Relaxed structures from a DFT study of CH3 adsorbed on Al-terminated Al3Ti(110) precovered with 10.7 C per nm²

They can include metastable forms and reference structures, such as a clean host or a free molecule. Learned potentials proposed many of the starting structures, and made any amorphous part.

A slab (Al66C16H3Ti18), relaxed in rev-vdW-DF2 with the first 48 atoms held:
103
Lattice="10.842 0 0 -2.7105 12.9145 0 0 0 25" pbc="T T F"
Al 1.355 2.152 6
Al 4.066 2.152 6
Al 6.776 2.152 6
Al 9.487 2.152 6
Al -1.355 6.457 6
Al 1.355 6.457 6
Al 4.066 6.457 6
Al 6.776 6.457 6
Al -1.355 10.762 6
Al 1.355 10.762 6
Al 4.066 10.762 6
Al 6.776 10.762 6
Al 0 0 7.355
Ti 2.711 0 7.355
Al 5.421 0 7.355
Ti 8.132 0 7.355
Ti 0 4.305 7.355
Al 2.71 4.305 7.355
Ti 5.421 4.305 7.355
Al 8.132 4.305 7.355
Al 0 8.61 7.355
Ti 2.711 8.61 7.355
Al 5.421 8.61 7.355
Ti 8.131 8.61 7.355
Al 1.355 2.152 8.71
Al 4.066 2.152 8.71
Al 6.776 2.152 8.71
Al 9.487 2.152 8.71
Al -1.355 6.457 8.71
Al 1.355 6.457 8.71
Al 4.066 6.457 8.71
Al 6.776 6.457 8.71
Al -1.355 10.762 8.71
Al 1.355 10.762 8.71
Al 4.066 10.762 8.71
Al 6.776 10.762 8.71
Ti 0 0 10.066
Al 2.711 0 10.066
Ti 5.421 0 10.066
Al 8.132 0 10.066
Al 0 4.305 10.066
Ti 2.71 4.305 10.066
Al 5.421 4.305 10.066
Ti 8.132 4.305 10.066
Ti 0 8.61 10.066
Al 2.711 8.61 10.066
Ti 5.421 8.61 10.066
Al 8.131 8.61 10.066
Al 6.661 2.067 11.305
Al 4.063 2.243 11.334
Al -1.451 10.756 11.298
Al 6.671 10.829 11.327
Al 9.409 6.486 11.362
Al 1.283 10.765 11.39
Al 3.998 10.788 11.397
Al 1.409 2.075 11.467
Al 9.37 2.107 11.523
Al 1.309 6.336 11.513
Al 6.666 6.535 11.49
Al 3.996 6.595 11.542
C 9.449 4.23 11.636
Al 4.896 0.071 12.623
Ti 5.738 4.219 12.707
Al -0.19 8.587 12.729
Ti 8.054 8.918 12.762
Ti 5.081 12.847 12.82
Al 7.774 12.906 12.845
Al 2.736 4.276 12.867
C 3.295 1.289 13.011
Al 5.266 8.727 13.047
Ti 0.023 3.837 13.148
C 9.157 7.237 13.201
Ti 2.589 9.195 13.174
Ti -0.396 12.381 13.152
C -1.314 10.29 13.301
Al 8.383 4.775 13.406
C 9.217 1.496 13.492
C 1.18 5.453 13.493
C 6.668 5.799 13.524
C 3.861 7.411 13.52
C 4.364 10.588 13.5
C 1.456 11.248 13.528
Al 7.422 2.269 13.931
C 4.276 4.09 14.113
C 6.135 0.734 14.221
Al 1.82 1.927 14.215
Al 4.645 2.16 14.239
C 6.809 8.888 14.322
Al 4.878 5.958 14.416
Al -0.343 6.502 14.401
Al 2.235 6.848 14.39
C 0.934 8.293 14.432
Al 6.191 10.739 14.4
C 0.904 0.15 14.481
Al 7.633 7.145 14.601
Al 3.129 11.696 14.578
Al 0.281 10.127 14.751
Al -2.123 11.155 15.022
Al 10.261 1.345 15.166
C 9.579 1.532 16.992
H 8.739 0.838 17.163
H 9.217 2.553 17.186
H 10.359 1.303 17.735

A slab (Al66C16H3Ti18), relaxed in rev-vdW-DF2 with the first 48 atoms held:
103
Lattice="10.842 0 0 -2.7105 12.9145 0 0 0 25" pbc="T T F"
Al 1.355 2.152 6
Al 4.066 2.152 6
Al 6.776 2.152 6
Al 9.487 2.152 6
Al -1.355 6.457 6
Al 1.355 6.457 6
Al 4.066 6.457 6
Al 6.776 6.457 6
Al -1.355 10.762 6
Al 1.355 10.762 6
Al 4.066 10.762 6
Al 6.776 10.762 6
Al 0 0 7.355
Ti 2.711 0 7.355
Al 5.421 0 7.355
Ti 8.132 0 7.355
Ti 0 4.305 7.355
Al 2.71 4.305 7.355
Ti 5.421 4.305 7.355
Al 8.132 4.305 7.355
Al 0 8.61 7.355
Ti 2.711 8.61 7.355
Al 5.421 8.61 7.355
Ti 8.131 8.61 7.355
Al 1.355 2.152 8.71
Al 4.066 2.152 8.71
Al 6.776 2.152 8.71
Al 9.487 2.152 8.71
Al -1.355 6.457 8.71
Al 1.355 6.457 8.71
Al 4.066 6.457 8.71
Al 6.776 6.457 8.71
Al -1.355 10.762 8.71
Al 1.355 10.762 8.71
Al 4.066 10.762 8.71
Al 6.776 10.762 8.71
Ti 0 0 10.066
Al 2.711 0 10.066
Ti 5.421 0 10.066
Al 8.132 0 10.066
Al 0 4.305 10.066
Ti 2.71 4.305 10.066
Al 5.421 4.305 10.066
Ti 8.132 4.305 10.066
Ti 0 8.61 10.066
Al 2.711 8.61 10.066
Ti 5.421 8.61 10.066
Al 8.131 8.61 10.066
Al 1.326 2.098 11.344
Al 6.638 2.071 11.312
Al -1.352 10.88 11.332
Al 6.717 10.854 11.344
Al 3.981 2.102 11.427
Al 9.433 6.543 11.376
Al 1.337 10.687 11.374
Al 9.352 2.107 11.513
Al 1.329 6.295 11.489
Al 6.671 6.587 11.488
Al 4.017 10.749 11.473
C 9.451 4.244 11.646
Al 4.02 6.685 11.626
Al 5.031 0.014 12.663
Al 10.695 0.051 12.735
Ti 5.801 4.25 12.712
Ti 8.189 8.955 12.701
Al -0.038 8.596 12.829
Al 2.77 4.188 12.947
Ti 5.178 12.89 12.859
Ti 0.027 3.787 13.133
C 3.377 1.019 13.243
Al 5.287 8.88 13.163
C -1.161 10.24 13.239
C 9.197 7.223 13.262
Al 8.444 4.939 13.413
C 9.309 1.474 13.479
C 1.227 5.402 13.489
C 6.678 5.914 13.51
C 3.983 7.47 13.637
C 4.291 10.699 13.586
Ti 2.434 9.673 13.811
Ti -0.073 12.006 13.79
Al 7.557 2.368 13.902
Al 1.694 1.63 14.138
C 4.36 4.057 14.142
C 6.266 0.835 14.215
Al 2.268 6.905 14.201
Al 4.708 2.126 14.255
Al -0.288 6.443 14.449
C 7.014 9.227 14.431
Al 4.926 5.937 14.453
Al 7.601 7.304 14.628
C 0.899 8.176 14.621
C -1.888 12.758 14.559
Al 5.929 10.9 14.72
C 1.528 11.168 14.807
Al 8.595 10.689 14.874
Al 3.344 11.947 14.982
Al 9.847 0.487 15.194
Al 0.158 9.793 15.444
C 9.423 1.276 16.945
H 8.341 1.444 17.068
H 9.93 2.249 17.055
H 9.754 0.626 17.769

A slab (Al66C16H3Ti18), relaxed in rev-vdW-DF2 with the first 48 atoms held:
103
Lattice="10.842 0 0 -2.7105 12.9145 0 0 0 25" pbc="T T F"
Al 1.355 2.152 6
Al 4.066 2.152 6
Al 6.776 2.152 6
Al 9.487 2.152 6
Al -1.355 6.457 6
Al 1.355 6.457 6
Al 4.066 6.457 6
Al 6.776 6.457 6
Al -1.355 10.762 6
Al 1.355 10.762 6
Al 4.066 10.762 6
Al 6.776 10.762 6
Al 0 0 7.355
Ti 2.711 0 7.355
Al 5.421 0 7.355
Ti 8.132 0 7.355
Ti 0 4.305 7.355
Al 2.71 4.305 7.355
Ti 5.421 4.305 7.355
Al 8.132 4.305 7.355
Al 0 8.61 7.355
Ti 2.711 8.61 7.355
Al 5.421 8.61 7.355
Ti 8.131 8.61 7.355
Al 1.355 2.152 8.71
Al 4.066 2.152 8.71
Al 6.776 2.152 8.71
Al 9.487 2.152 8.71
Al -1.355 6.457 8.71
Al 1.355 6.457 8.71
Al 4.066 6.457 8.71
Al 6.776 6.457 8.71
Al -1.355 10.762 8.71
Al 1.355 10.762 8.71
Al 4.066 10.762 8.71
Al 6.776 10.762 8.71
Ti 0 0 10.066
Al 2.711 0 10.066
Ti 5.421 0 10.066
Al 8.132 0 10.066
Al 0 4.305 10.066
Ti 2.71 4.305 10.066
Al 5.421 4.305 10.066
Ti 8.132 4.305 10.066
Ti 0 8.61 10.066
Al 2.711 8.61 10.066
Ti 5.421 8.61 10.066
Al 8.131 8.61 10.066
Al -1.294 10.709 11.215
Al 4.136 10.705 11.207
Al 1.381 10.707 11.348
Al 6.773 2.075 11.446
Al 4.067 2.213 11.353
Al 9.487 2.198 11.397
Al 1.331 6.416 11.409
Al 6.683 6.452 11.369
Al 6.82 10.74 11.366
Al 1.406 2.137 11.468
C 9.438 4.361 11.535
Al 4.007 6.631 11.519
Al 9.407 6.631 11.554
Ti 5.52 4.215 12.696
Al 0.215 8.427 12.825
Al 5.604 8.5 12.788
Al 1.595 12.862 12.761
Al 7.006 12.897 12.828
C 8.295 1.431 12.928
Ti 0.116 4.192 12.893
Al 2.723 4.494 12.939
C 2.835 1.313 12.965
Ti 4.248 12.634 13.09
Al 8.156 4.418 13.198
Ti -1.204 12.591 13.157
Ti 3.059 9.484 13.34
C 6.684 5.793 13.368
Ti 8.532 9.49 13.378
C 1.237 5.816 13.466
C -1.43 7.49 13.521
C 3.989 7.538 13.498
Al 1.446 2.191 14.158
Al 4.162 2.245 14.243
Al 6.932 2.183 14.23
C 4.24 4.2 14.222
C 5.528 0.79 14.313
Al 7.617 7.206 14.303
C 1.403 8.954 14.318
C 6.824 8.976 14.264
C 4.048 10.939 14.323
C 0.08 0.782 14.409
C 9.677 4.191 14.448
Al 4.938 6.056 14.429
Al 2.238 7.204 14.365
C -1.376 10.925 14.425
Al -0.494 6.057 14.542
Al 9.488 2.206 14.553
Al 0.525 10.637 14.71
Al 5.94 10.654 14.689
Al 2.651 11.974 15.284
Al 8.054 11.956 15.36
C 8.049 1.993 16.124
H 7.835 0.961 16.445
H 7.26 2.657 16.53
H 8.925 2.344 16.71

A slab (Al66C16H3Ti18), relaxed in rev-vdW-DF2 with the first 48 atoms held:
103
Lattice="10.842 0 0 -2.7105 12.9145 0 0 0 25" pbc="T T F"
Al 1.355 2.152 6
Al 4.066 2.152 6
Al 6.776 2.152 6
Al 9.487 2.152 6
Al -1.355 6.457 6
Al 1.355 6.457 6
Al 4.066 6.457 6
Al 6.776 6.457 6
Al -1.355 10.762 6
Al 1.355 10.762 6
Al 4.066 10.762 6
Al 6.776 10.762 6
Al 0 0 7.355
Ti 2.711 0 7.355
Al 5.421 0 7.355
Ti 8.132 0 7.355
Ti 0 4.305 7.355
Al 2.71 4.305 7.355
Ti 5.421 4.305 7.355
Al 8.132 4.305 7.355
Al 0 8.61 7.355
Ti 2.711 8.61 7.355
Al 5.421 8.61 7.355
Ti 8.131 8.61 7.355
Al 1.355 2.152 8.71
Al 4.066 2.152 8.71
Al 6.776 2.152 8.71
Al 9.487 2.152 8.71
Al -1.355 6.457 8.71
Al 1.355 6.457 8.71
Al 4.066 6.457 8.71
Al 6.776 6.457 8.71
Al -1.355 10.762 8.71
Al 1.355 10.762 8.71
Al 4.066 10.762 8.71
Al 6.776 10.762 8.71
Ti 0 0 10.066
Al 2.711 0 10.066
Ti 5.421 0 10.066
Al 8.132 0 10.066
Al 0 4.305 10.066
Ti 2.71 4.305 10.066
Al 5.421 4.305 10.066
Ti 8.132 4.305 10.066
Ti 0 8.61 10.066
Al 2.711 8.61 10.066
Ti 5.421 8.61 10.066
Al 8.131 8.61 10.066
Al -1.429 10.717 11.242
Al 6.657 2.062 11.288
Al 1.361 2.094 11.409
Al 4.012 2.233 11.367
Al 1.329 10.755 11.354
Al 4.051 10.803 11.377
Al 6.723 10.856 11.353
Al 1.366 6.368 11.479
Al 9.434 6.507 11.453
Al 6.68 6.561 11.478
Al 9.402 2.087 11.589
C 9.441 4.26 11.616
Al 4.035 6.639 11.576
Al 4.965 0.166 12.658
Ti 5.717 4.218 12.718
Ti 8.182 8.899 12.709
Al -0.076 8.505 12.809
Ti -0.283 12.403 12.845
Ti 5.132 12.859 12.788
Al 2.802 4.263 12.934
Ti 0.099 3.968 13.085
Al 5.386 8.777 13.099
C 3.276 1.308 13.178
Ti 2.668 9.246 13.154
C -1.283 10.345 13.238
Al 8.327 4.679 13.425
C 1.331 5.569 13.406
C 9.28 7.215 13.382
C 1.505 11.335 13.415
Al 7.817 12.835 13.366
C 6.687 5.841 13.473
C 4.42 10.64 13.499
C 9.169 1.474 13.559
C 3.961 7.469 13.556
Al 7.336 2.231 13.907
Al 1.582 1.792 14.115
C 4.341 4.12 14.2
C 6.097 0.748 14.283
Al 4.605 2.191 14.335
Al 4.927 5.99 14.436
Al 2.268 6.957 14.384
C 1.16 8.54 14.409
C 7.006 9.046 14.412
Al 6.195 10.865 14.368
Al -0.306 6.184 14.5
Al 7.629 7.181 14.565
Al 3.136 11.713 14.569
C 9.792 4.388 14.714
Al 0.326 10.291 14.666
Al 8.587 10.356 15.044
Al 9.886 2.485 15.181
H 10.037 0.596 16.946
C 9.814 1.674 16.974
H 8.807 1.798 17.405
H -0.313 2.155 17.658

A slab (Al66C16H3Ti18), relaxed in rev-vdW-DF2 with the first 48 atoms held:
103
Lattice="10.842 0 0 -2.7105 12.9145 0 0 0 25" pbc="T T F"
Al 1.355 2.152 6
Al 4.066 2.152 6
Al 6.776 2.152 6
Al 9.487 2.152 6
Al -1.355 6.457 6
Al 1.355 6.457 6
Al 4.066 6.457 6
Al 6.776 6.457 6
Al -1.355 10.762 6
Al 1.355 10.762 6
Al 4.066 10.762 6
Al 6.776 10.762 6
Al 0 0 7.355
Ti 2.711 0 7.355
Al 5.421 0 7.355
Ti 8.132 0 7.355
Ti 0 4.305 7.355
Al 2.71 4.305 7.355
Ti 5.421 4.305 7.355
Al 8.132 4.305 7.355
Al 0 8.61 7.355
Ti 2.711 8.61 7.355
Al 5.421 8.61 7.355
Ti 8.131 8.61 7.355
Al 1.355 2.152 8.71
Al 4.066 2.152 8.71
Al 6.776 2.152 8.71
Al 9.487 2.152 8.71
Al -1.355 6.457 8.71
Al 1.355 6.457 8.71
Al 4.066 6.457 8.71
Al 6.776 6.457 8.71
Al -1.355 10.762 8.71
Al 1.355 10.762 8.71
Al 4.066 10.762 8.71
Al 6.776 10.762 8.71
Ti 0 0 10.066
Al 2.711 0 10.066
Ti 5.421 0 10.066
Al 8.132 0 10.066
Al 0 4.305 10.066
Ti 2.71 4.305 10.066
Al 5.421 4.305 10.066
Ti 8.132 4.305 10.066
Ti 0 8.61 10.066
Al 2.711 8.61 10.066
Ti 5.421 8.61 10.066
Al 8.131 8.61 10.066
Al -1.416 10.702 11.246
Al 6.66 2.068 11.28
Al 4.034 2.263 11.332
Al 1.34 10.759 11.345
Al 6.735 10.858 11.344
Al 4.072 10.789 11.371
Al 9.37 2.113 11.545
Al 1.342 6.365 11.486
Al 6.677 6.542 11.465
Al 9.426 6.526 11.485
Al 1.426 2.025 11.553
C 9.45 4.261 11.618
Al 4.022 6.637 11.557
Al 4.948 0.194 12.644
Ti 5.671 4.192 12.706
Ti 8.172 8.95 12.81
Ti -0.288 12.386 12.845
Ti 5.108 12.831 12.768
Al 2.761 4.288 12.923
Al -0.083 8.55 12.865
Al 10.52 0.066 13.037
C 3.2 1.355 13.043
Al 5.305 8.777 13.04
Ti 0.07 3.919 13.105
Ti 2.665 9.335 13.231
C -1.286 10.412 13.263
Al 8.279 4.58 13.396
C 1.273 5.572 13.422
C 6.676 5.786 13.433
C 9.29 7.248 13.413
C 1.523 11.349 13.374
C 9.121 1.477 13.53
C 3.895 7.469 13.534
C 4.474 10.727 13.53
Al 7.279 2.2 13.915
C 4.299 4.132 14.175
C 5.998 0.784 14.313
Al 1.639 1.727 14.303
Al 4.48 2.191 14.347
C 6.853 8.906 14.294
Al 6.36 10.787 14.342
Al 4.905 6.004 14.4
Al 2.199 6.992 14.363
Al -0.372 6.125 14.497
Al 7.596 7.128 14.511
C 1.168 8.625 14.458
Al 3.129 11.754 14.577
C 9.736 4.339 14.708
Al 0.346 10.377 14.696
Al -2.016 11.384 14.972
Al 9.842 2.435 15.183
H 9.852 0.566 16.978
C 9.651 1.648 16.975
H 8.624 1.801 17.344
H 10.337 2.128 17.689

A slab (Al66C15Ti18), relaxed in rev-vdW-DF2 with the first 48 atoms held:
99
Lattice="10.842 0 0 -2.7105 12.9145 0 0 0 25" pbc="T T F"
Al 1.355 2.152 6
Al 4.066 2.152 6
Al 6.776 2.152 6
Al 9.487 2.152 6
Al -1.355 6.457 6
Al 1.355 6.457 6
Al 4.066 6.457 6
Al 6.776 6.457 6
Al -1.355 10.762 6
Al 1.355 10.762 6
Al 4.066 10.762 6
Al 6.776 10.762 6
Al 0 0 7.355
Ti 2.711 0 7.355
Al 5.421 0 7.355
Ti 8.132 0 7.355
Ti 0 4.305 7.355
Al 2.71 4.305 7.355
Ti 5.421 4.305 7.355
Al 8.132 4.305 7.355
Al 0 8.61 7.355
Ti 2.711 8.61 7.355
Al 5.421 8.61 7.355
Ti 8.131 8.61 7.355
Al 1.355 2.152 8.71
Al 4.066 2.152 8.71
Al 6.776 2.152 8.71
Al 9.487 2.152 8.71
Al -1.355 6.457 8.71
Al 1.355 6.457 8.71
Al 4.066 6.457 8.71
Al 6.776 6.457 8.71
Al -1.355 10.762 8.71
Al 1.355 10.762 8.71
Al 4.066 10.762 8.71
Al 6.776 10.762 8.71
Ti 0 0 10.066
Al 2.711 0 10.066
Ti 5.421 0 10.066
Al 8.132 0 10.066
Al 0 4.305 10.066
Ti 2.71 4.305 10.066
Al 5.421 4.305 10.066
Ti 8.132 4.305 10.066
Ti 0 8.61 10.066
Al 2.711 8.61 10.066
Ti 5.421 8.61 10.066
Al 8.131 8.61 10.066
Al 1.32 2.102 11.339
Al 6.636 2.076 11.309
Al 6.713 10.847 11.337
Al -1.352 10.879 11.325
Al 3.975 2.1 11.429
Al 9.432 6.54 11.376
Al 1.337 10.678 11.389
Al 9.352 2.109 11.512
Al 1.329 6.293 11.487
Al 6.672 6.588 11.492
Al 4.015 10.745 11.479
Al 4.021 6.674 11.625
C 9.451 4.237 11.651
Al 5.026 0.015 12.644
Al 10.693 0.019 12.71
Ti 5.795 4.252 12.712
Ti 8.196 8.947 12.698
Al -0.033 8.591 12.838
Ti 5.151 12.888 12.833
Al 2.769 4.178 12.948
Ti 0.023 3.774 13.141
Al 5.282 8.873 13.156
C -1.162 10.242 13.225
C 3.377 0.994 13.268
C 9.204 7.226 13.263
Al 8.438 4.929 13.417
C 9.317 1.469 13.496
C 1.225 5.39 13.486
C 6.68 5.916 13.515
C 3.981 7.467 13.639
C 4.288 10.703 13.613
Ti 2.415 9.65 13.833
Ti -0.039 11.967 13.818
Al 7.552 2.363 13.906
Al 1.677 1.596 14.125
C 4.358 4.053 14.146
C 6.267 0.826 14.214
Al 2.27 6.885 14.203
Al 4.705 2.121 14.254
C 7.027 9.234 14.445
Al 4.928 5.936 14.46
Al -0.293 6.428 14.452
Al 7.612 7.299 14.639
C 0.901 8.155 14.634
C -1.9 12.707 14.559
Al 5.935 10.885 14.702
Al -2.216 10.63 14.887
C 1.525 11.13 14.864
Al 3.314 11.945 14.975
Al 9.797 0.307 15.082
Al 0.173 9.752 15.501
